DFT results

Compound, Space group, Theory, Formation enthalpy [eV/atom]
Na2AlF6, P21/c, r²SCAN, -2.99